First-principles data

Compound	System	Method	Result
second transition state in the aqueous cleavage of the Ge-Ge bond of GeH(OH)2-GeH3 (a cluster model of germanium) by water (helped by NH3)	3 further explicit waters, etchant at 1 mol/L, associative path; at this point: Ge-Ge breaks	ωB97M-V/SMD//B3LYP-D4	Wiberg bond order between the central Ge and the leaving Ge 0.17; IAO atomic charge at the Ge centre 1.44 e; leaving Ge atom charge (IAO) -0.38 e
first intermediate in the aqueous cleavage of the Ge-Ge bond of Ge(OGeH3)2(GeH3)-GeH3 (a cluster model of germanium under its native oxide) by HF	3 further explicit waters, etchant at 1 mol/L, associative path; at this point: adduct	ωB97M-V/SMD//B3LYP-D4	Wiberg bond order between the central Ge and the leaving Ge 0.92; IAO atomic charge at the Ge centre 0.94 e; leaving Ge atom charge (IAO) 0.24 e; Ge-F Wiberg bond order (new bond) 0.32